Simulation summary

We ran r2SCAN molecular dynamics on the recoil ejection of Si from the surface of H-covered Si0.5Ge0.5(100)(2×1) (two H per dimer, one on each atom) (kick along the outward normal to the Si atom, which has 3 Si-Ge and 1 Si-Si bonds to the surface and lies 2.69 Å below the highest atom, 1.22 nm² cell at 0 K, one trajectory after a recoil of 11.6 eV) and found that its gain in potential energy (at 6.16 fs) is 1.48 eV, its gain in potential energy (at 13.05 fs) is 3.62 eV, its gain in potential energy (at 19.52 fs) is 4.13 eV, its gain in potential energy (at 27.62 fs) is 4.45 eV, its gain in potential energy (at 36.2 fs) is 5.28 eV and its gain in potential energy (at 45.46 fs) is 6.33 eV.

When the recoil ejection of MoO from the surface of Mo(110), with half a layer of O in threefold hollows (2×1), then modified (added F: 7.2 per nm²) (kick along the outward normal to the group MoO as a whole with ligands that it shared with its neighbours, which has 10 Mo-Mo, 1 Mo-F, 1 Mo-O and 2 O-Mo bonds to the surface and whose Mo lies 1.42 Å below the highest atom, 1.12 nm² cell at 0 K, one trajectory after a recoil of 15.35 eV) is calculated with r2SCAN molecular dynamics, the gain in potential energy (at 106.93 fs) is 10.12 eV, the gain in potential energy (at 135.6 fs) is 10.76 eV, the gain in potential energy (at 167.26 fs) is 10.77 eV and the gain in potential energy (at 206.31 fs) is 10.71 eV.

We ran r2SCAN molecular dynamics on the recoil ejection of F from the surface of surface of amorphous InGaZnO4, initially bare, with 6.0 HF per nm² added (one trajectory following a 6.129 eV push of F directly away from the surface along its normal, 1 F-Zn and 1 F-In bonds holding it, 0.38 Å beneath the uppermost atom, 1.16 nm² cell at 0 K) (remark: the fragment may still share charge with the slab where its flight was stopped; a learned potential made the glass) and found that its gain in potential energy (at 65.42 fs) is 4.21 eV.

We ran r2SCAN molecular dynamics on the recoil ejection of AlF2 from the surface of OH-bearing amorphous Al2O3 in reconstructed form, with HF added at 5.4 per nm² (AlF2 given 10.2 eV along the outward surface normal as one unit, bound to the surface by 2 Al-O and 1 Al-F bonds, Al 1.29 Å beneath the top atom, 1.11 nm² cell, T = 0 K, one MD run) (remark: may be off, as the trajectory didn't conserve energy well; a learned potential made the glass) and found that its gain in potential energy (at 10.3 fs) is 1.25 eV, its gain in potential energy (at 20.8 fs) is 2.72 eV, its gain in potential energy (at 32.8 fs) is 3.72 eV, its gain in potential energy (at 47.8 fs) is 4.51 eV, its gain in potential energy (at 65.8 fs) is 5.53 eV and its gain in potential energy (at 98.17 fs) is 4.66 eV.

We ran r2SCAN molecular dynamics on one impact of a neutral 12 eV H atom on adsorbate-free buckled-dimer Si(100)-p(2×2) surface (incidence ⊥ surface, top-layer Si 1.79 Å off the incident axis, another Si 0.84 Å off it at depth 1.4 Å, slab T = 0 K, depth from the top host atom (+ below, − above)) (remark: one trajectory, not a mean) and found that its gain in potential energy (at 0.2 fs) is -0.13 eV, its gain in potential energy (at 1.5 fs) is -0.35 eV, its gain in potential energy (at 2.8 fs) is -0.74 eV, its gain in potential energy (at 4 fs) is -1.21 eV, its gain in potential energy (at 5.3 fs) is -1.25 eV and its gain in potential energy (at 6.6 fs) is 0.57 eV.

We ran r2SCAN molecular dynamics on the recoil ejection of HfF from the surface of originally bare monoclinic HfO2(-111) on which O has been replaced by 2 F at 0.8 per nm² (collective outward surface-normal recoil of 22.75 eV on HfF with its co-shared ligands, 6 Hf-O and 2 F-Hf substrate bonds, Hf 1.59 Å below the highest atom, 1.31 nm² cell, 0 K, one trajectory) (remark: may be off, as the trajectory didn't conserve energy well) and found that its gain in potential energy (at 101.75 fs) is 13.02 eV, its gain in potential energy (at 127.65 fs) is 14.20 eV, its gain in potential energy (at 153.57 fs) is 15.48 eV, its gain in potential energy (at 183.97 fs) is 16.21 eV, its gain in potential energy (at 218.18 fs) is 16.68 eV and its gain in potential energy (at 256.99 fs) is 16.30 eV.

When the recoil ejection of WCl from the surface of initially bare W(110), then modified (added Cl: 10.6 per nm²) (kick along the outward normal to the group WCl as a whole, which has 10 W-W bonds to the surface and whose W lies 2.38 Å below the highest atom, 0.85 nm² cell at 0 K, one trajectory after a recoil of 10.86 eV) is calculated with r2SCAN molecular dynamics, the gain in potential energy (at 181.91 fs) is 8.15 eV, the gain in potential energy (at 217.63 fs) is 8.12 eV, the gain in potential energy (at 257.82 fs) is 8.28 eV and the gain in potential energy (at 311.41 fs) is 9.37 eV.

We ran r2SCAN molecular dynamics on the recoil ejection of SiF3 from the surface of rearranged form of amorphous SiO2 with OH, then modified (added HF: 5.5 per nm²) (kick along the outward normal to the group SiF3 as a whole, which has 2 Si-O bonds to the surface and whose Si lies 1.77 Å below the highest atom, 1.45 nm² cell at 0 K, one trajectory after a recoil of 23.74 eV) (remark: a learned potential made the glass) and found that its gain in potential energy (at 69.27 fs) is 12.67 eV, its gain in potential energy (at 84.94 fs) is 13.06 eV, its gain in potential energy (at 101.28 fs) is 13.64 eV and its gain in potential energy (at 117.78 fs) is 14.02 eV.

We ran r2SCAN molecular dynamics on the recoil ejection of F from the surface of AlN(10-10), with one F on each top Al and one H on each top N (kick along the outward normal to the F atom, which has 1 F-Al bond to the surface and is outermost, 0.93 nm² cell at 0 K, one trajectory after a recoil of 7.99 eV) and found that its gain in potential energy (at 6.2 fs) is 1.57 eV, its gain in potential energy (at 13.44 fs) is 3.45 eV, its gain in potential energy (at 20.64 fs) is 4.71 eV, its gain in potential energy (at 31.14 fs) is 5.88 eV, its gain in potential energy (at 44.64 fs) is 6.59 eV and its gain in potential energy (at 59.64 fs) is 6.86 eV.

We ran r2SCAN molecular dynamics on one impact of a neutral 15 eV Ar atom on single layer of WS2 (0° incidence, targeted 0.1 Å from the highest W, straight-line path 1.77 Å from one top-layer S atom and 1.80 Å from another, 0 K slab, z positive into the surface from the host's highest atom) (remark: one trajectory, not a mean) and found that its gain in potential energy (at 1.3 fs) is -0.02 eV, its gain in potential energy (at 8.9 fs) is 0.15 eV, its gain in potential energy (at 16.7 fs) is 1.28 eV, its gain in potential energy (at 25.2 fs) is 5.45 eV, its gain in potential energy (at 31.6 fs) is 9.35 eV and its gain in potential energy (at 50.4 fs) is 11.80 eV.

We ran r2SCAN molecular dynamics on one impact of a neutral 50 eV Ar atom on NH2/NH-terminated amorphous Si3N4 after structural rearrangement (straight down the normal, aimed 1.32 Å off the N atom sitting 3.1 Å below the top and 1.86 Å off the N atom sitting 2.8 Å below the top, slab at 0 K, depth measured downward from the host's highest atom, negative above) (remark: one trajectory, not a mean; a learned potential made the glass) and found that its gain in potential energy (at 260 fs) is 20.69 eV.

We ran r2SCAN molecular dynamics on the recoil ejection of S from the surface of clean Cu(110) surface after addition of 11.2 S/nm² (6.542 eV S recoil perpendicular to and away from the surface, outermost site, 4 S–Cu surface bonds, cell area 0.72 nm², 0 K, one run) and found that its gain in potential energy (at 104.25 fs) is 5.60 eV.

We ran r2SCAN molecular dynamics on the recoil ejection of SF2 from the surface of 1L MoS2 + 1.4 F nm⁻² (2.554 eV of recoil energy imparted along the outward normal to the entire SF2 moiety, attached via 3 S–Mo bonds with its S lying 1.35 Å beneath the topmost atom, 1.40 nm² simulation cell, 0 K, single run) (remark: may be off, as the trajectory didn't conserve energy well) and found that its gain in potential energy (at 24.39 fs) is 1.43 eV, its gain in potential energy (at 83.23 fs) is 2.29 eV, its gain in potential energy (at 151.88 fs) is 1.89 eV and its gain in potential energy (at 204.19 fs) is 1.67 eV.

We ran r2SCAN molecular dynamics on one impact of a neutral 25 eV Ar atom on bare MgO(100) surface (normally incident, impact parameters 1.09 Å (O, at the top) and 1.11 Å (Mg, at the top), 0 K, depth zero at the highest host atom, positive inward, negative outward) (remark: the total energy wasn't well conserved; one trajectory, not a mean) and found that its gain in potential energy (at 1.2 fs) is -0.04 eV, its gain in potential energy (at 7.1 fs) is -0.04 eV, its gain in potential energy (at 13 fs) is 0.17 eV, its gain in potential energy (at 19 fs) is 1.72 eV, its gain in potential energy (at 25.5 fs) is 8.38 eV and its gain in potential energy (at 28.7 fs) is 11.45 eV.

We ran r2SCAN molecular dynamics on one impact of a neutral 25 eV Ar atom on bare anatase TiO2(101) (incident along the normal, aimed at a point 0.1 Å from the highest Ti atom, on a line that passes 1.58 Å from O at the top and 0.10 Å from Ti 0.9 Å below the top, slab at 0 K, depths below the host's highest atom, negative above it) (remark: one trajectory, not a mean) and found that its gain in potential energy (at 45.8 fs) is 9.13 eV, its gain in potential energy (at 62.7 fs) is 9.63 eV, its gain in potential energy (at 79.3 fs) is 12.41 eV, its gain in potential energy (at 96 fs) is 14.37 eV, its gain in potential energy (at 114.4 fs) is 14.11 eV and its gain in potential energy (at 157.3 fs) is 12.11 eV.

We ran r2SCAN molecular dynamics on the recoil ejection of In from the surface of bare In0.5Ga0.5As(110) surface (In recoil of 6.46 eV, one trajectory, polar 25° from the outward normal, azimuth random among open directions, In 0.71 Å below the topmost atom with 3 bonds to surface As atoms, 1.46 nm² cell, 0 K) and found that its gain in potential energy (at 160.41 fs) is 3.90 eV, its gain in potential energy (at 194.37 fs) is 4.27 eV, its gain in potential energy (at 231.06 fs) is 4.35 eV and its gain in potential energy (at 269.48 fs) is 4.32 eV.

When the recoil ejection of AlF from the surface of clean Al(111) surface after addition of 10.9 F/nm² (8.323 eV of recoil energy imparted along the outward normal to the entire AlF moiety, attached via 4 Al–F bonds with its Al lying 1.55 Å beneath the topmost atom, 0.83 nm² simulation cell, 0 K, single run) is calculated with r2SCAN molecular dynamics, the gain in potential energy (at 9.01 fs) is 1.68 eV, the gain in potential energy (at 21.26 fs) is 4.58 eV, the gain in potential energy (at 36.84 fs) is 5.02 eV, the gain in potential energy (at 59.1 fs) is 4.93 eV, the gain in potential energy (at 86.66 fs) is 5.39 eV and the gain in potential energy (at 119.35 fs) is 6.64 eV.

We ran r2SCAN molecular dynamics on the recoil ejection of TiCl from the surface of initially bare TiN(100), then modified (added Cl: 8.4 per nm²) (kick along the outward normal to the group TiCl as a whole, which has 5 Ti-N bonds to the surface and whose Ti lies 2.21 Å below the highest atom, 0.71 nm² cell at 0 K, one trajectory after a recoil of 10.87 eV) and found that its gain in potential energy (at 89.16 fs) is 4.07 eV, its gain in potential energy (at 105.13 fs) is 4.55 eV, its gain in potential energy (at 121.13 fs) is 5.56 eV, its gain in potential energy (at 140.78 fs) is 7.16 eV, its gain in potential energy (at 166.04 fs) is 7.93 eV and its gain in potential energy (at 194.11 fs) is 8.15 eV.